DFT results

* LaCoRhGa$_{2}$ (space group P2$_{1}$/m, no. 11): r2SCAN heat of formation -0.58 eV per atom